Computed values

crystal; space group; case; functional; calculated E_gap [eV]
rhombohedral Zn2HfSnO6 (zinc hafnium tin oxide); R3; -; DD-r²SCANH; 5.0
orthorhombic BaSrAl4Se4Te4; C222; -; DFT (PBEsol); 2.0
tetragonal EuAgTeF; P4/nmm; -; hybrid DFT (HSE06); 1.9
tetragonal LaYLu2O6 (lanthanum yttrium lutetium oxide); P4/mmm; -; ωB97X; 7.8
PtZr3S6Se2; R-3m; +1.6% uniaxial strain along [0001]; r²SCAN50; 3.3
orthorhombic In2ZnN (indium zinc nitride); Cmcm; +3% axial strain along [100] at fixed cross-section; DFT (LDA); 0.0
rhombohedral ScCuSe2 (scandium copper selenide); R-3m; -; TASK; 1.7
monoclinic C6Cl4S4; P2_1/c; +2.4% axial strain along [001] at fixed cross-section; DD-r²SCANH; 3.3